Computed values

Rb3RhF6 [P-3m1, No. 164] by r²SCAN -> volume per atom 22.1 Å³ per atom